First-principles data

Q: What does PBEsol on r²SCAN geometries give for an N vacancy (in the electrode's outer plane; nearest its centre are O at 0.1 Å, Ti at 2.1 Å and Ti at 2.1 Å) in a stack of (010)-oriented monoclinic ZrO2 between two (001)-oriented TiN electrodes with O added at an areal density of 5.5 nm⁻² (remark: atoms' shifts narrowly missed their lab check; one small model of the interface; includes a wider rearrangement of the stack; atoms move off their sites)?
A: The initial-state shift in the 1s binding energy of one oxygen atom caused by the defect centered 3.0 Å away is 0.02 eV, the initial-state shift in the 1s binding energy of one oxygen atom caused by the defect centered 3.1 Å away is 0.18 eV, the initial-state N 1s core-electron binding energy shift (ΔCEBE) induced by the defect on one atom lying 3.1 Å from its centre, the lower in value of 2 classes at that radius is 0.06 eV and the defect-induced N 1s BE shift without final-state effects (one atom 3.1 Å from the defect center, higher signed value of the 2 site types there) is 0.18 eV.

Q: What does PBEsol at r²SCAN's lattice give for the H-H pair (H_i–H_i) in theta-alumina (charge 0, Cs symmetry, local vibrational mode: the 3rd highest of 5, a rattling of H2 mixed with its rotation, which is far from harmonic)?
A: The vibrational frequency in the harmonic approximation is 1088 cm^-1.

Q: What does HSE06 on r²SCAN+rVV10 geometries give for wurtzite Al0.75Sc0.25N with Y on 8.33% of the cation sites ((0001) film at 0% biaxial strain, one quasi-random Al32Sc12Y4N48 cell, lowest unconstrained path found for polarization reversal in 48 formula units) (remark: not checked against measurements)?
A: The barrier height for polarization switching is 61.6 meV per formula unit.

Task: estimate the r²SCAN molecular dynamics result for the recoil ejection of O from the surface of bare anatase TiO2(101) (kick along the outward normal to the O atom, which has 3 O-Ti bonds to the surface and lies 0.64 Å below the highest atom, 1.16 nm² cell at 0 K, one trajectory after a recoil of 10.32 eV).
Answer: ΔPE at 4.89 fs 0.93 eV, ΔPE at 10.25 fs 3.38 eV, ΔPE at 15.62 fs 5.68 eV, ΔPE at 23.82 fs 7.14 eV, ΔPE at 33.96 fs 8.08 eV and ΔPE at 44.33 fs 8.65 eV

Task: estimate the ωB97M-V//ωB97X-D3(BJ) result for gaseous CrOCl3 (name: trichlorooxochromium).
Answer: energy change of the cation on relaxation from the neutral geometry -0.33 eV and anion relaxation energy (E_relaxed − E_neutral geometry) -0.48 eV

Q: What does TASK on r²SCAN geometries give for InGaZnO4:Y (R3m, 25% substitution on the In site, [Y] = 3.1×10²¹ cm⁻³) (crystal with Ga and Zn in separate layers, periodic array of neutral dopants, at the undoped r2SCAN lattice, no spin-orbit coupling) (remark: not checked against measurements)?
A: The CB group velocity divided by that of the pristine host, corrected for supercell folding and taken at the level one electron per impurity atom would reach is 1.01, the Bloch character of the unfolded conduction band at the filling level for one electron per dopant atom is 92 %, the proportion of conduction-band wavefunction weight on Y sites at EF assuming one electron per dopant is 1.5 % and the CB weight on replaced host atom (undoped, at EF for n = N_dopant) is 5.8 %.

Q: What does RPA+rSE@PBEsol//r²SCAN+rVV10 give for pyridine adsorbed on α-quartz SiO2(0001) with 9.7 geminal silanols per nm² (coverage 0.70 per nm², intact) (remark: the same calculation in CCSD(T)-corrected RPA+rSE missed its lab check)?
A: The adsorption energy E_ads (negative = exothermic) is -0.60 eV.

Task: estimate the hybrid DFT (HSE06) result for Cr incorporated on the Ga sublattice in IGZO (P2/m) (with its cations ordered, net spin 1 μB at charge +2 and 2 μB at charge +1).
Answer: trap level Et − Ev (+2/+1) 0.44 eV and trap depth Ec − Et (+2/+1) 2.58 eV